{"compound": "AbA-BcB-CbC-BaB-stacked 4-layer WSe2", "system": "site letters run upward through the stack, cations lowercase and anions uppercase", "method": "HSE06 on r2SCAN+rVV10 geometries", "remark": "not checked against measurements", "⟨φ⟩_2 − ⟨φ⟩_1 (layer averages of the electrostatic potential at the atoms, numbered from the lowest layer) [mV]": -36.7, "⟨φ⟩_3 − ⟨φ⟩_2 (layer averages of the electrostatic potential at the atoms, numbered from the lowest layer) [mV]": -1.0, "⟨φ⟩_4 − ⟨φ⟩_3 (layer averages of the electrostatic potential at the atoms, numbered from the lowest layer) [mV]": -51.5}
{"compound": "interstitial N at the coincidence interface of Al-terminated θ-CuAl2(001) with TiN(001)", "system": "one solute atom per 0.72 nm², matched at 1:4 surface cells, rotated by 0°, TiN strained by 0.3% and 0.3%", "method": "RPBE", "remark": "not checked against measurements; an idealized interface, with no sites tried inside the TiN", "segregation energy at the most stable site, relative to an interstitial site in bulk CuAl2 (negative = favourable) [eV]": 0.00}
{"compound": "amorphous Si3N4 with 4.3 NH2 and 4.3 NH per nm²", "system": "tetrakis(tert-butoxo)hafnium adsorbed on a full inhibitor layer of acetic acid (bound by AcOH + NH2* → C2H3O2* + NH3; 4.3 per nm²), less one molecule per cell,, 1.16 nm² cell", "method": "transition-state theory on optB88-vdW//r2SCAN+rVV10", "remark": "not checked against measurements; crowded by its periodic images; one patch of a glass that a learned potential made; the slab has a lower form; with estimated vibrations", "Arrhenius activation energy of molecular desorption at 250 °C [eV]": 1.51, "log10 of the molecular desorption rate constant in s⁻¹ at 150 °C": 6.7, "log10 of the molecular desorption rate constant in s⁻¹ at 250 °C": 10.1, "log10 of the molecular desorption rate constant in s⁻¹ at 350 °C": 12.4}
{"compound": "dissociative electron capture by gaseous CF3CF2CHF2 to give CF3CF2CHF⁻ and atomic fluorine", "system": "parent molecule: 1,1,1,2,2,3,3-heptafluoropropane", "method": "ωB97M-V//ωB97X-D3(BJ)", "remark": "not checked against measurements", "thermochemical onset at 0 K [eV]": 3.24}
{"compound": "adsorbed CCCCC on the Al-terminated γ-TiAl(110) surface", "method": "r2SCAN+rVV10//rev-vdW-DF2", "remark": "the same calculation in rev-vdW-DF2 missed its lab check; the slab's lower magnetic state isn't used", "formation energy w.r.t. CH4(g) + H2(g) [eV]": 7.20}
{"compound": "180° domain wall of (010) orientation in HfO2 in its polar orthorhombic Pca2_1 structure", "system": "with the tetragonal pattern reversed and the polar layers shifted by half a cell, strained across the polar axis by 0% along a and -1.5% along b", "method": "r2SCAN+rVV10", "remark": "not checked against measurements", "ΔP across the domain wall with O confined to its cation tetrahedron [μC cm⁻²]": 113.0, "lattice expansion perpendicular to the wall plane [pm]": 5}
{"compound": "the reaction CHCCHCC* → CCCHCC* + H* on Al/Co-terminated CoAl(110)", "method": "r2SCAN+rVV10//rev-vdW-DF2", "remark": "the same calculation in rev-vdW-DF2 missed its lab check; the slab's lower magnetic state isn't used", "forward activation barrier from the adsorbed reactant [eV]": 1.13}
{"compound": "the reaction AlBr2* → AlBr* + Br* on W(110)", "method": "harmonic transition-state theory on RPBE//rev-vdW-DF2", "remark": "a bond is so stretched that an adsorbate may be little more than its pieces; the barrier may be far too high, as the path may not begin at the reactant's lowest pose; the path may not begin at the reactant's pose; the saddle is mainly another motion than the bond's breaking", "log10 of the rate constant of the forward reaction in s⁻¹ at 200 °C": 5.9, "log10 of the rate constant of the forward reaction in s⁻¹ at 300 °C": 7.0, "log10 of the rate constant of the forward reaction in s⁻¹ at 400 °C": 7.8}
{"compound": "the gas-phase ion-pair formation e⁻ + HfCl4(NMe3) → HfCl4⁻ + NMe3⁺ + e⁻", "method": "ωB97M-V//ωB97X-D3(BJ)", "remark": "not checked against measurements", "thermochemical onset at 0 K [eV]": 7.65}
{"compound": "SiCl2I adsorbed on Si-terminated hexagonal MoSi2(10-11)", "method": "rev-vdW-DF2", "remark": "the surface itself rearranges; some starts fell apart, so it may be short-lived", "shortest silicon-silicon bond from adsorbate to surface [Å]": 2.35, "d_min(I–Si), adsorbate I to surface Si [Å]": 2.90, "d_min(I–Mo), adsorbate I to surface Mo [Å]": 2.92, "d_Cl–Si of the adsorbed species [Å]": 2.07, "d_Si–I of the adsorbed species [Å]": 2.67}
{"compound": "reaction Ir(acac)3(g) + 11/6 (CH3)3CNH2(g) → Ir(s) + 6 CH3C(CH2)OH(g) + 5/6 CH3CCH(g) + 11/6 HCN(g)", "system": "acac: acetylacetonate", "method": "ωB97M(2) with measured sublimation enthalpies", "remark": "the same calculation in ωB97M-V missed its lab check", "ΔHr at 298 K [eV]": 7.77}
{"compound": "La6Ge3I5", "space_group": "C2/m", "system": "r2SCAN structure, axes b < c < a", "method": "LAK + Boltzmann transport with a constant mean free path", "remark": "the same calculation in r2SCAN missed its lab check; without dispersion, so weakly bound layers or chains may lie too far apart; so anisotropic that a polycrystal's value can lie far from the mean", "effective carrier density derived from the magnitude of the averaged Hall coefficient at 295 K [×10²² cm⁻³]": 0.243, "295 K Hall mobility per nm of MFP [cm2/V·s]": 3.50}
{"compound": "surface reaction between MoOCl3* and BH2* giving MoOCl2* and BH2Cl* on molybdenum (110)", "method": "rev-vdW-DF2", "remark": "this method puts whole depositions too far uphill", "reaction energy for separately adsorbed reactants and products [eV]": 0.56}
{"compound": "attack of aqueous HF on GeH(SiH3)(OH)–H (molecular model of SiGe) with Ge–H bond rupture", "system": "3 additional explicit water molecules, 1 M etchant, associative mechanism", "method": "DLPNO-CCSD(T)/CBS//B3LYP-D4 plus ωB97M-V/SMD solvation", "remark": "this method missed its lab check; the change with temperature is unreliable; ωB97M-V's barriers for Ge and SiGe are far above those from measured etch rates", "log10 of the Eyring rate constant per bond (s⁻¹) at 80 °C and 1 M etchant": -10.4}
{"compound": "H-covered Si(001)-2×1", "system": "reaction GeCl2(g) + H* → GeHCl2* (insertion in a surface bond) at a surface Ge atom next to Si, 2.36 nm² cell", "method": "RPBE//r2SCAN+rVV10", "remark": "not checked against measurements", "E(pre-reaction complex) − E(surface) − E(gas-phase reactant) [eV]": 0.26, "reaction energy ΔE (separated reactants → product) [eV]": -0.33}
{"compound": "Nb", "space_group": "Im-3m", "system": "Hf on Nb's site at the top of the slip by 1/2[1-11] on (110)", "method": "r²SCAN", "Q_Bader(Hf), site nearest the fault plane [e]": 0.71, "nearest-neighbor distance of Hf on the site nearest the fault plane [Å]": 2.905, "Bader charge of Hf far from the fault [e]": 0.74, "nearest-neighbor distance of Hf far from the fault [Å]": 2.926, "relaxation volume at a bulk-like site far from the fault plane [Å³]": 3.7}
{"compound": "Σ41 (338)[1-10] symmetric tilt grain boundary in bcc Ta", "method": "PBEsol", "remark": "not checked against measurements; may depend on the cell's size", "work of separation (W_sep) [J m⁻²]": 4.80}
{"compound": "hexagonal germanium oxide", "system": "H_i, charge 0, spin 1/2, about C1 symmetry, nucleus: O with 1 H at 0.98 Å and 1 Ge at 1.78 Å, 2.24 Å from the atom with the most spin", "method": "HSE06", "remark": "this charge is never the stable one", "isotropic part of the ¹⁷O hyperfine tensor [MHz]": -218, "b(¹⁷O) in A∥ = a + 2b [MHz]": -12.7, "nuclear quadrupole coupling constant of ¹⁷O [MHz]": 7.33, "EFG asymmetry (Vxx − Vyy)/Vzz": 0.81, "site spin magnetisation (Voronoi-cell integration) [electrons]": 0.108, "s-projected spin magnetization within the atom's PAW sphere [electrons]": 0.023}
{"compound": "cadmium-doped wurtzite ZnO (8.33% of cation sites)", "system": "zero external stress, random alloy modelled by one Zn44Cd4O48 SQS", "method": "r2SCAN+rVV10", "average AIM (Bader) charge of Zn [e]": 1.29, "average AIM (Bader) charge of Cd [e]": 1.21, "average AIM (Bader) charge of O [e]": -1.28}
{"compound": "the gas-phase dissociation FeCpH(CO)2⁺ → FeH(CO)2 + Cp⁺", "method": "ωB97M-V//ωB97X-D3(BJ)", "remark": "not checked against measurements; the double hybrid and the other functionals disagree; a ground state's spin is unsure", "energy of dissociation at 0 K [eV]": 4.88}
{"compound": "cleavage of the Si–O bond by aqueous OH⁻ in the Si(OH)2F-OSiH3 cluster model of SiO2", "system": "1 further explicit water, etchant at 1 mol/L, associative path", "method": "ωB97M-V/SMD//B3LYP-D4", "remark": "this method missed its lab check; with so few waters the separated reactants lie too high, so the etchant seems too reactive", "electronic energy of the reactant complex relative to the isolated reactants [kJ/mol]": -102.1, "electronic energy of the first saddle point (Si–O bond making with H transfer) relative to the separated-reactant asymptote [kJ/mol]": -57.3, "Eel(adduct intermediate) − Eel(separated reactants) [kJ/mol]": -120.7, "ΔE_elec of the Si–O bond-breaking transition state TS2 vs. separated reactants [kJ/mol]": -80.1, "product complex (PC) electronic energy relative to infinitely separated reactants [kJ/mol]": -94.0}
{"compound": "layered hexagonal (held flat) AlN with In on 33.3% of the cation sites", "system": "clamped to the wurtzite phase's (0001) plane at -1% biaxial strain, one quasi-random Al32In16N48 cell", "method": "r2SCAN+rVV10", "remark": "not checked against measurements", "ΔE relative to the wurtzite film [meV per formula unit]": 590.7}
{"compound": "reaction Ir(Cp)* + H* → Ir* + CpH* on Si-terminated IrSi(011) (axes b < a < c)", "method": "r2SCAN+rVV10//rev-vdW-DF2", "remark": "this method puts whole depositions too far uphill", "reaction energy for separately adsorbed reactants and products [eV]": 1.26}
{"compound": "amorphous Ta2O5 film surface with an areal OH density of 4.7/nm²", "system": "reaction O-H* + MoO2Cl2 → O-MoO2Cl* + HCl at a full inhibitor layer of (dimethylamino)trimethylsilane (bound by SiMe3(NMe2) + H* → SiC3H9* + C2H7N; 3.9 per nm²), cell footprint 1.27 nm²", "method": "ωB97M-V//r2SCAN+rVV10", "remark": "not checked against measurements; one patch of a glass that a learned potential made; the slab has a lower form", "net reaction energy with reactants and products at infinite separation [eV]": 0.92}